First-principles data

crystal	symmetry	case	method	remark	result	experiment
KRhTe$_{2}$	C2/m	-	HSE06	-	density ρ 5.894 g/cm³; ⟨d$_{NN}$⟩ 2.889 Å; average distance between Te and its 3 nearest neighbours 2.685 Å	-
LaY$_{3}$Fe$_{4}$C$_{4}$	I4mm	-	PBEsol	-	density ρ 6.291 g/cm³; ⟨d$_{NN}$⟩ 2.213 Å; a 4.769 Å; lattice constant c 15.71 Å; mean bond length between the Y site and its 13 nearest neighbours 3.001 Å	-
NaAgO	Cmme	-	PBEsol	-	density ρ 5.372 g/cm³; ⟨d$_{NN}$⟩ 2.174 Å; a 5.608 Å; lattice parameter b 6.122 Å; lattice constant c 5.289 Å; mean bond length between the O site and its 2 nearest neighbours 2.086 Å	-
Al7GaC2O8	Cm	-	r²SCAN	-	density ρ 3.025 g/cm³; ⟨d$_{NN}$⟩ 1.809 Å; a 8.578 Å; lattice parameter b 5.757 Å; lattice constant c 9.127 Å; lattice angle β of the conventional cell 90.16 degrees	-
B3 beryllium telluride	-	-1.5% [001] uniaxial strain	r²SCAN	-	density ρ 5.030 g/cm³; ⟨d$_{NN}$⟩ 2.447 Å; shortest Be–neighbor distance in the first coordination shell 2.447 Å; longest Be–X distance (X = first-shell neighbor) 2.447 Å; strain averaged over the two transverse directions 0.430 %	unstrained BeTe (F-43m): density = 5.09 g/cm³
Ca$_{2}$MnSeO$_{6}$	I4/m	-	r²SCAN	not the ground state	density ρ 4.643 g/cm³; ⟨d$_{NN}$⟩ 2.018 Å; a 5.340 Å; lattice constant c 7.778 Å; average distance between Ca and its 12 nearest neighbours 2.710 Å	-
Ta$_{3}$Mn	P4/mmm	-	r²SCAN	-	density ρ 15.36 g/cm³; ⟨d$_{NN}$⟩ 2.717 Å; a 3.125 Å; lattice constant c 6.618 Å; mean bond length between the Mn site and its 14 nearest neighbours 2.892 Å	-
NiAs-type magnesium monosulfide	P6$_{3}$/mmc	-	r²SCAN	-	density ρ 2.646 g/cm³; ⟨d$_{NN}$⟩ 2.606 Å; a 3.645 Å; lattice constant c 6.147 Å; mean bond length between the S site and its 6 nearest neighbours 2.606 Å	MgS (cubic, Fm-3m): density = 2.68 g/cm³ (298 K)
ordered LiSn$_{0.5}$Ge$_{0.5}$S$_{2}$	I-42m	-	HSE06	-	density ρ 3.413 g/cm³; ⟨d$_{NN}$⟩ 2.371 Å; a 6.491 Å; lattice constant c 7.704 Å; mean bond length between the Sn site and its 8 nearest neighbours 3.106 Å	-
Y$_{5}$Ta$_{2}$O$_{12}$	C2/m	-	r²SCAN	-	density ρ 6.509 g/cm³; ⟨d$_{NN}$⟩ 2.126 Å; a 12.37 Å; lattice parameter b 5.853 Å; lattice constant c 7.373 Å; lattice angle β of the conventional cell 107.4 degrees	-
TaNb$_{2}$Mo$_{3}$	Amm2	-	r²SCAN	-	density ρ 10.85 g/cm³; ⟨d$_{NN}$⟩ 2.734 Å; a 3.210 Å; lattice parameter b 4.599 Å; lattice constant c 13.57 Å; mean bond length between the Ta site and its 14 nearest neighbours 2.989 Å	-
KAlS$_{2}$	P-4m2	-	HSE06	-	density ρ 2.070 g/cm³; ⟨d$_{NN}$⟩ 2.474 Å; a 3.769 Å; lattice constant c 7.353 Å; mean bond length between the K site and its 4 nearest neighbours 3.038 Å	-
ScRh$_{2}$Ni	P4/mmm	-	r²SCAN	-	density ρ 9.167 g/cm³; ⟨d$_{NN}$⟩ 2.680 Å; a 3.911 Å; lattice constant c 3.664 Å; mean bond length between the Ni site and its 12 nearest neighbours 2.708 Å	-
Ba$_{3}$Lu$_{2}$O$_{6}$	I4/mmm	-	r²SCAN	-	density ρ 7.201 g/cm³; ⟨d$_{NN}$⟩ 2.264 Å; a 4.296 Å; lattice constant c 21.44 Å; mean bond length between the Lu site and its 5 nearest neighbours 2.158 Å	-
ordered BaSe$_{0.5}$Te$_{0.5}$	R-3m	-	PBEsol	-	density ρ 5.211 g/cm³; ⟨d$_{NN}$⟩ 3.340 Å; a 4.762 Å; lattice constant c 23.43 Å; mean bond length between the Ba site and its 6 nearest neighbours 3.373 Å	-
YIrCoO$_{6}$	P312	-	PBEsol	not the ground state	density ρ 6.982 g/cm³; ⟨d$_{NN}$⟩ 1.920 Å; a 4.991 Å; lattice constant c 4.807 Å; mean bond length between the Y site and its 6 nearest neighbours 2.270 Å	-
ZrSn$_{2}$Ga	I4/mmm	-	r²SCAN	-	density ρ 7.664 g/cm³; ⟨d$_{NN}$⟩ 3.019 Å; a 4.270 Å; lattice constant c 9.468 Å; mean bond length between the Sn site and its 12 nearest neighbours 3.132 Å	-
ordered HgS$_{0.75}$Se$_{0.25}$	R3m	-	r²SCAN	-	density ρ 7.546 g/cm³; ⟨d$_{NN}$⟩ 2.577 Å; a 4.234 Å; lattice constant c 41.56 Å; mean bond length between the Hg site and its 4 nearest neighbours 2.595 Å	-
SO$_{3}$ (sulfur(VI) oxide)	Pnna	-	r²SCAN	-	density ρ 3.946 g/cm³; ⟨d$_{NN}$⟩ 1.631 Å; a 4.341 Å; lattice parameter b 4.259 Å; lattice constant c 7.290 Å; mean bond length between the S site and its 6 nearest neighbours 1.679 Å	SO3 (gamma, Pna21): density = 2290 kg/m³ (263 K)
InAl3N4	Pm	-	PBEsol	-	density ρ 4.501 g/cm³; ⟨d$_{NN}$⟩ 1.914 Å; a 5.194 Å; lattice parameter b 3.200 Å; lattice constant c 5.590 Å; lattice angle β of the conventional cell 90.33 degrees	-
SnS$_{2}$ (stannic sulfide)	Fd-3m	-1.2% [001] uniaxial strain	HSE06	-	density ρ 4.307 g/cm³; ⟨d$_{NN}$⟩ 2.554 Å; shortest Sn–neighbor distance in the first coordination shell 2.554 Å; longest Sn–X distance (X = first-shell neighbor) 2.570 Å; strain averaged over the two transverse directions 0.387 %	unstrained SnS2 (berndtite, P-3m1): density = 4.5 g/cm³ (synthetic)
CaCdZnO$_{3}$	P2$_{1}$/m	-	r²SCAN	-	density ρ 6.109 g/cm³; ⟨d$_{NN}$⟩ 2.232 Å; a 5.558 Å; lattice parameter b 3.274 Å; lattice constant c 7.942 Å; lattice angle β of the conventional cell 90.05 degrees	-
TiVTa$_{2}$O$_{8}$	Imm2	-	r²SCAN	-	density ρ 7.295 g/cm³; ⟨d$_{NN}$⟩ 1.976 Å; a 6.652 Å; lattice parameter b 6.655 Å; lattice constant c 6.055 Å; average distance between Ti and its 6 nearest neighbours 1.996 Å	-
ordered Ba$_{0.5}$Sr$_{0.5}$Mg$_{2}$As$_{2}$	C2/m	-	r²SCAN	-	density ρ 3.967 g/cm³; ⟨d$_{NN}$⟩ 2.799 Å; a 17.03 Å; lattice parameter b 4.450 Å; lattice constant c 7.701 Å; lattice angle β of the conventional cell 116.9 degrees	-